Calculated properties

one Pt atom replacing one Si atom 0.6 Å under the Si-terminated (111) face of TiSi2 in the C54 structure (axes a < b < c) was studied in r2SCAN+rVV10 on rescaled rev-vdW-DF2 geometries (remark: the same calculation in rev-vdW-DF2 missed its lab check on pure metals; the clean surface is partly reconstructed; metastable, as a structure with a displaced host atom lies lower), where its substitution energy of Pt for Si relative to bulk Pt and bulk Si equals 0.19 eV and its impurity segregation energy, E(this site) − E(same site type 4.4 Å deep) equals -0.08 eV. the aqueous oxidation of the Ge-Sn bond of Ge(OH)3-SnH3 (a cluster model of GeSn) by H2O2 (3 further explicit waters, etchant at 1 mol/L, an alternative to the lowest path found, multistep oxidation) was studied in ωB97M-V/SMD//B3LYP-D4 (remark: this method missed its lab check), where its activation free energy at 25 °C (largest rise from the reactants or any earlier minimum) equals 130.6 kJ/mol. Within RPBE//r2SCAN+rVV10, the ligand transfer F* + Si(CH3)4 → CH3* + SiF(CH3)3, which hands CH3 to a top Sc atom (originally bonded to 5 F) on fivefold site on the (100) surface of ScF3 (1.62 nm² cell) (remark: not checked against measurements) is found to have a binding energy of the reactant on the surface before reaction (negative if bound) of -0.08 eV, a reaction energy before product desorption, relative to the separated reactants of 1.24 eV and a reaction energy with the surface in its lowest-energy configuration found, separated reactants to separated products of 1.83 eV. Within r2SCAN, an O atom (bonded to 2 In and 1 Ga at 1.84 to 2.22 Å) in low-density amorphous structure of InGaZnO4 at 5.24 grams per cubic centimetre (defect-free, quenched sample 4) (remark: such values missed their lab check; a learned potential made the glass) is found to have a ¹⁷O NMR quadrupolar coupling parameter C_Q of 5.92 MHz and an electric field gradient asymmetry parameter of 0.47. The point defect Al_W in 2H-WS2 was studied in G0W0@r2SCAN + r2SCAN+rVV10 relaxation energies (remark: a lower state may be missing; the carriers may be the host's own; not converged with the cell's size; not checked against measurements), where its charge-state transition level (−/2−) referenced to the VBM equals 0.93 eV. Within LAK on r2SCAN geometries, a Ga atom (with a share of the trapped electrons; neighbours O at 1.88, 1.89 and 1.90 Å; nearest metal Ga at 2.56 Å; 1.6 Å from the defect) at an O vacancy (charge 0; the missing O was bonded to 2 Ga and 1 Zn; nearest metals Ga at 1.6 Å, Ga at 1.6 Å, Zn at 2.9 Å, Zn at 3.4 Å and Zn at 3.4 Å) in amorphous Ga-Zn mixed oxide with a molar Ga-to-Zn ratio of 1:2 (remark: such values missed their lab check; a learned potential made the glass; includes a lasting rearrangement of the glass) is found to have a ⁷¹Ga NMR quadrupolar coupling parameter C_Q of -14.2 MHz and an electric field gradient asymmetry parameter of 0.69. Within r2SCAN+rVV10, perovskite (BaTiO3)_8 containing 2 substitutional Zr at Ti positions (one quasi-random cell, stress-free, space group Cm) (remark: not checked against measurements) is found to have an effective coordination number of Zr of 6, a largest zirconium shift from the ideal position of 0.06 Å, an average Ti bond length of 1.931 Å, a shortest bond distance involving titanium of 1.827 Å, an effective coordination number of Ti of 4.8 and a largest titanium shift from the ideal position of 0.22 Å. Within PBE0-D3(BJ)//ωB97X-D3(BJ), the gas-phase dissociative electron attachment e⁻ + Zr(O)H → ZrO⁻ + H (remark: not checked against measurements) is found to have a thermochemical threshold Eth(0 K) of 1.63 eV. Within PBEsol on r2SCAN+rVV10 geometries, perovskite (SrTiO3)_4 containing 1 substitutional Ba at Sr positions ((110) film at +2% biaxial strain, space group Pm, pseudocubic axes a ≤ b) (remark: not checked against measurements; for one orientation of the dopants) is found to have a site-averaged aa component of the Ti Born effective charge tensor of 6.63 e, an average Born effective charge of Ti along the b axis of 6.63 e, a site-averaged BEC of Ti along c of 6.04 e, a site-averaged aa component of the O Born effective charge tensor of -3.08 e, an average Born effective charge of O along the b axis of -3.08 e and a site-averaged BEC of O along c of -2.90 e. Within r2SCAN+SOC, tetragonal La2Pd2Pb (P4/mbm, No. 127) (r2SCAN structure) is found to have a resistivity–mean free path product for transport along a, constant-λ approximation of 24.0 ×10⁻¹⁶ Ω m², a (ρ₀λ)_c, constant mean free path of 17.8 ×10⁻¹⁶ Ω m² and a ρ0λ from the directionally averaged conductivity in the constant-mean-free-path approximation of 21.5 ×10⁻¹⁶ Ω m². Within HSE06, an O vacancy with 2 Al in place of Hf and Zr beside it near the interface of orthorhombic Hf0.5Zr0.5O2(100) on amorphous SiO2 (0.3 Å into the orthorhombic Hf0.5Zr0.5O2 from interface 1) (remark: one site in one model; a metastable level; this method missed its lab check) is found to have a thermodynamic transition level (+2/+1) with respect to the valence band maximum of orthorhombic Hf0.5Zr0.5O2 of 1.90 eV, a thermodynamic transition level (+1/0) with respect to the valence band maximum of orthorhombic Hf0.5Zr0.5O2 of 1.17 eV and a thermodynamic transition level (-1/-2) with respect to the valence band maximum of orthorhombic Hf0.5Zr0.5O2 of 3.34 eV. Within r2SCAN+rVV10, the band of the Mo-F stretch of F bonded to Mo (mixed with the bend of OH bonded to two Al; the lower in wavenumber of 2 such; one mode per cell) at the reacting site before the step O-H* + O-MoF5* → (O)2MoF4* + HF (earlier: MoF6 binds at O-H and loses F as HF) on hydroxylated alpha-Al2O3 (0001) carrying 15.3 × 10¹⁴ bridging OH/cm² (1.4 nm² cell) (remark: such values missed their lab check in r2SCAN+rVV10; less sure, as it couples to atoms that were held) is found to have a band position (harmonic approximation) of 577 1/cm.